Simulation summary

With r2SCAN with HSE06's shift, we obtain for amorphous La40Si34Hf26 oxide (remark: a learned potential made the glass) a theoretical optical band gap E<sub>g</sub> from the Tauc plot of 5.87 eV and a real part of the refractive index at 633 nm of 1.881.
With r2SCAN with HSE06's shift, we obtain for amorphous Ge64Ga25Zn11 oxide (remark: a learned potential made the glass) a theoretical optical band gap E<sub>g</sub> from the Tauc plot of 3.79 eV and a real part of the refractive index at 633 nm of 1.785.